Task: estimate the optB86b-vdW result for the zirconium rhodium germanide ZrRh₃Ge₂ (P6₃/mmc).
Answer: density of states N(E) averaged over approximately E_F ± 0.4 eV 0.367 states/eV per atom

Q: What does vdW-DF3-opt2 give for a neutral Ag vacancy in HfPd2Ag (P4/mmm) (32-atom cell)?
A: The density of states N(E) averaged over approximately E_F ± 0.4 eV is 0.379 states/eV per atom.

Q: What does PBEsol give for the titanium tin sulfide TiSnS₄ (Pnc2)?
A: The density of states N(E) averaged over approximately E_F ± 0.4 eV is 0.235 states/eV per atom.

Task: estimate the r2SCAN+SOC result for a neutral missing platinum atom (next to 4 Ge) in niobium platinum germanide NbPtGe (P2₁/m) (periodic cell with 36 atoms).
Answer: density of states N(E) averaged over approximately E_F ± 0.4 eV 0.541 states/eV per atom

Q: What does r2SCAN give for indium on the niobium site in iron niobium fluoride FeNbF₆ (Fm-3m) (1 out of 4) (remark: doubtful: the run may have ended in a false, metastable or unconverged electronic or spin state)?
A: The density of states N(E) averaged over approximately E_F ± 0.4 eV is 0.342 states/eV per atom and the spin polarization P close to the Fermi level is -99.71 %.

Q: What does BEEF-vdW give for iron on the nickel site (site 1 of 5) in Mo-Mn-Ni compound MoMnNi₁₄ (P4/mmm) (1 out of 28)?
A: The density of states N(E) averaged over approximately E_F ± 0.4 eV is 1.258 states/eV per atom, the spin polarization P close to the Fermi level is -29.49 %, the total spin magnetic moment of the cell is 19.49 μ_B and the maximum site-projected spin moment is 3.362 μ_B.

Q: What does PBEsol give for the Fe-Ru-Co-Ga compound FeRuCo₄Ga₈ (P4/mmm) (remark: doubtful: two programs disagree under PBEsol)?
A: The density of states N(E) averaged over approximately E_F ± 0.4 eV is 0.505 states/eV per atom and the maximum site-projected spin moment is 0.340 μ_B.

Task: estimate the LDA result for the titanium cobalt nickel silicide TiCoNi₂Si₂ (P2₁/m).
Answer: density of states N(E) averaged over approximately E_F ± 0.4 eV 0.681 states/eV per atom

Task: estimate the LDA result for the Mg-Y-Ag-Au compound MgYAgAu (I4/mmm).
Answer: density of states N(E) averaged over approximately E_F ± 0.4 eV 0.567 states/eV per atom

Q: What does PBEsol give for a neutral missing cobalt atom (next to 4 Ag, 4 Co and 4 Nb) in Ti-Nb-Co-Ag compound TiNbCo₄Ag₂ (P-4m2) (periodic cell with 32 atoms)?
A: The density of states N(E) averaged over approximately E_F ± 0.4 eV is 0.761 states/eV per atom, the spin polarization P close to the Fermi level is -19.38 %, the total spin magnetic moment of the cell is 1.57 μ_B and the maximum site-projected spin moment is 0.245 μ_B.

Task: estimate the PBEsol result for Hg substituting for Zn in Sr2RuZnO6 (C2/m) (1 in 4).
Answer: density of states N(E) averaged over approximately E_F ± 0.4 eV 0.393 states/eV per atom, spin polarization P close to the Fermi level 65.49 %, total spin magnetic moment of the cell 7.999 μ_B and maximum site-projected spin moment 1.062 μ_B

Task: estimate the PBEsol result for a neutral missing silicon atom in Co₄Zr₃Ge₂Si₂ (Immm) (periodic cell with 33 atoms).
Answer: density of states N(E) averaged over approximately E_F ± 0.4 eV 0.739 states/eV per atom

Q: What does r2SCAN+D3(BJ) give for antimony on the tungsten site (site 1 of 3) in W₃TaS₅Se₃ (P3m1) (1 out of 9)?
A: The density of states N(E) averaged over approximately E_F ± 0.4 eV is 0.261 states/eV per atom.

Q: What does AM05 give for a neutral missing iridium atom in Ba-Ir compound BaIr₂ (P4₃32) (periodic cell with 24 atoms) (remark: doubtful: the cell's symmetry or starting geometry may have kept it from a lower structure)?
A: The density of states N(E) averaged over approximately E_F ± 0.4 eV is 0.735 states/eV per atom.

Q: What does HISS give for Ge2SbS3 (P-1)?
A: The density of states N(E) averaged over approximately E_F ± 0.4 eV is 0.160 states/eV per atom.

Q: What does LAK give for scandium monosilicide (ScSi) (Pnma)?
A: The density of states N(E) averaged over approximately E_F ± 0.4 eV is 0.444 states/eV per atom.

Q: What does HLE17 give for a neutral missing palladium atom in Pd-Ag compound PdAg₃ (P6₃/mmc) (periodic cell with 24 atoms)?
A: The density of states N(E) averaged over approximately E_F ± 0.4 eV is 0.234 states/eV per atom.

Task: estimate the SG4 result for indium on the silicon site (next to 4 Ge) in Sn₃Ge₈Si₃ (P1) (1 out of 6).
Answer: density of states N(E) averaged over approximately E_F ± 0.4 eV 0.128 states/eV per atom

Task: estimate the WC result for the strontium aluminum oxide Sr₃AlO (Pm-3m).
Answer: density of states N(E) averaged over approximately E_F ± 0.4 eV 0.700 states/eV per atom

Q: What does mBEEF give for a neutral missing silicon atom in titanium platinum silicide TiPtSi (P6₃mc) (periodic cell with 36 atoms)?
A: The density of states N(E) averaged over approximately E_F ± 0.4 eV is 0.434 states/eV per atom.

Q: What does r2SCAN-L give for a neutral missing carbon atom (next to 2 Hf, 3 Ta and 1 V) in hafnium tantalum vanadium carbide HfTa₄VC₄ (P2/m) (periodic cell with 30 atoms)?
A: The density of states N(E) averaged over approximately E_F ± 0.4 eV is 0.400 states/eV per atom.

Task: estimate the HSE06 result for nitrogen on the carbon site (next to 3 Ta and 3 W) in tantalum tungsten molybdenum carbide TaWMo₂C₄ (P3m1) (1 out of 16).
Answer: density of states N(E) averaged over approximately E_F ± 0.4 eV 0.235 states/eV per atom

Q: What does r2SCAN give for magnesium on the calcium site in Ca-Y-Au compound Ca₃YAu₄ (Im-3m) (1 out of 12)?
A: The density of states N(E) averaged over approximately E_F ± 0.4 eV is 0.593 states/eV per atom.

Task: estimate the BEEF-vdW result for the La-Pd-Ga compound La₅Pd₂Ga (Fmmm).
Answer: density of states N(E) averaged over approximately E_F ± 0.4 eV 1.263 states/eV per atom